{"compound": "AgCu2Sn", "space_group": "Pm", "method": "PBE+D3(BJ)", "D(E) averaged from about 0.2 eV below to about 0.2 eV above EF [states/eV per atom]": 0.265}
{"compound": "ReSSe", "space_group": "P-6m2", "system": "at the lattice parameters of WSSe", "method": "LDA", "D(E) averaged from about 0.2 eV below to about 0.2 eV above EF [states/eV per atom]": 0.874, "largest atomic spin magnetic moment [μ_B]": 0.000}
{"compound": "Ba2TiNbO6", "space_group": "P4/mmm", "method": "LDA", "D(E) averaged from about 0.2 eV below to about 0.2 eV above EF [states/eV per atom]": 0.192}
{"compound": "LiNiGa2", "space_group": "Fm-3m", "method": "GGA-PBE", "D(E) averaged from about 0.2 eV below to about 0.2 eV above EF [states/eV per atom]": 0.265, "average vF [10⁵ m/s]": 9.128}